First-principles data

Tl2PbPu3O12 [P-1, no. 2] by r2SCAN+U => absolute difference between majority- and minority-spin VBM energies 0.01 eV, opposite-spin conduction band edge above the CBM 0.08 eV
C20H28Cu3N4O16 [P-1, no. 2] by r2SCAN+rVV10 => absolute difference between majority- and minority-spin VBM energies 0.34 eV, opposite-spin conduction band edge above the CBM 0.01 eV
TmCuB5O10 [Ibam, no. 72] by r2SCAN+U => absolute difference between majority- and minority-spin VBM energies 0.15 eV, opposite-spin conduction band edge above the CBM 3.02 eV
K3Ca2VF9 [P-3m1, no. 164] by r2SCAN+U => absolute difference between majority- and minority-spin VBM energies 5.28 eV, opposite-spin conduction band edge above the CBM 0.10 eV
CaPuBr6 [R-3, no. 148] by r2SCAN+U => absolute difference between majority- and minority-spin VBM energies 0.25 eV, opposite-spin conduction band edge above the CBM 1.24 eV
trivanadium heptoxide [P1, no. 1] by r2SCAN+U+rVV10 => absolute difference between majority- and minority-spin VBM energies 0.08 eV, opposite-spin conduction band edge above the CBM 0.05 eV
K2Li2NpS4 [C2/m] by r2SCAN meta-GGA => absolute difference between majority- and minority-spin VBM energies 0.80 eV, opposite-spin conduction band edge above the CBM 0.93 eV
CuZnNiF6 [P42nm, no. 102] by r2SCAN+U => absolute difference between majority- and minority-spin VBM energies 0.38 eV, opposite-spin conduction band edge above the CBM 1.99 eV
vanadium dioxide [P-1, no. 2] by r2SCAN+U => absolute difference between majority- and minority-spin VBM energies 1.67 eV, opposite-spin conduction band edge above the CBM 0.86 eV
K2CuFe(CN)6 [C2/m, no. 12] by r2SCAN meta-GGA => absolute difference between majority- and minority-spin VBM energies 0.00 eV, opposite-spin conduction band edge above the CBM 3.36 eV
Co3O2F4 [P-1, no. 2] by r2SCAN+U => absolute difference between majority- and minority-spin VBM energies 0.06 eV, opposite-spin conduction band edge above the CBM 0.35 eV
Sr2AgF6 [Cmce, no. 64] by r2SCAN meta-GGA => absolute difference between majority- and minority-spin VBM energies 0.62 eV, opposite-spin conduction band edge above the CBM 3.52 eV
Cs2Co(SO4)2·6H2O [P21/c, no. 14] by r2SCAN+U => absolute difference between majority- and minority-spin VBM energies 0.35 eV, opposite-spin conduction band edge above the CBM 1.01 eV
SrMo2(PO4)3 [P-1] by r2SCAN+U => absolute difference between majority- and minority-spin VBM energies 0.18 eV, opposite-spin conduction band edge above the CBM 1.13 eV
GdSbAt6 [C2, no. 5] by r2SCAN+rVV10 => absolute difference between majority- and minority-spin VBM energies 0.03 eV, opposite-spin conduction band edge above the CBM 0.15 eV
Cu2(SO4)3 [R-3, no. 148] by r2SCAN meta-GGA => absolute difference between majority- and minority-spin VBM energies 0.07 eV, opposite-spin conduction band edge above the CBM 6.11 eV
In3MoO7 [P21] by r2SCAN+U => absolute difference between majority- and minority-spin VBM energies 0.97 eV, opposite-spin conduction band edge above the CBM 0.34 eV
Fe2HCl6 [P-1, no. 2] by r2SCAN+U+rVV10 => absolute difference between majority- and minority-spin VBM energies 0.38 eV, opposite-spin conduction band edge above the CBM 1.58 eV
C2H8Cl2N4NiS2 [Cc, no. 9] by r2SCAN+rVV10 => absolute difference between majority- and minority-spin VBM energies 0.28 eV, opposite-spin conduction band edge above the CBM 2.22 eV
Na2MnNpCl8 [P2/m] by r2SCAN+U => absolute difference between majority- and minority-spin VBM energies 0.83 eV, opposite-spin conduction band edge above the CBM 0.75 eV
Ba2MnCrO6 [C2/m] by r2SCAN+U => absolute difference between majority- and minority-spin VBM energies 0.61 eV, opposite-spin conduction band edge above the CBM 1.24 eV
K2Y2PaSe6 [C2/m, no. 12] by r2SCAN+rVV10 => absolute difference between majority- and minority-spin VBM energies 1.73 eV, opposite-spin conduction band edge above the CBM 0.10 eV
Cs2HgPu3O12 [P-1, no. 2] by r2SCAN+U => absolute difference between majority- and minority-spin VBM energies 0.13 eV, opposite-spin conduction band edge above the CBM 0.27 eV
Ba2CaCr2F14 [P2/c] by r2SCAN+U => absolute difference between majority- and minority-spin VBM energies 0.29 eV, opposite-spin conduction band edge above the CBM 1.48 eV
Li5CrBr2Cl6 [Cmmm] by r2SCAN+U => absolute difference between majority- and minority-spin VBM energies 0.17 eV, opposite-spin conduction band edge above the CBM 1.40 eV
Rb3PaSb3Se8 [R-3m, no. 166] by r2SCAN+rVV10 => absolute difference between majority- and minority-spin VBM energies 1.22 eV, opposite-spin conduction band edge above the CBM 0.11 eV
TlTi2Cl6 [C2/m, no. 12] by r2SCAN+U+rVV10 => absolute difference between majority- and minority-spin VBM energies 2.11 eV, opposite-spin conduction band edge above the CBM 1.39 eV
Ba5Cr3O13 [P21, no. 4] by r2SCAN+U => absolute difference between majority- and minority-spin VBM energies 0.75 eV, opposite-spin conduction band edge above the CBM 0.09 eV
FrMoF6 [Immm, no. 71] by r2SCAN+U => absolute difference between majority- and minority-spin VBM energies 2.99 eV, opposite-spin conduction band edge above the CBM 0.53 eV
Gd2Cl5 [P21/m] by r2SCAN+rVV10 => absolute difference between majority- and minority-spin VBM energies 3.48 eV, opposite-spin conduction band edge above the CBM 0.52 eV
CuCoBrCl3 [P1] by r2SCAN+U+rVV10 => absolute difference between majority- and minority-spin VBM energies 0.06 eV, opposite-spin conduction band edge above the CBM 3.83 eV
LiCaMoF6 [P42nm, no. 102] by r2SCAN+U => absolute difference between majority- and minority-spin VBM energies 2.88 eV, opposite-spin conduction band edge above the CBM 0.14 eV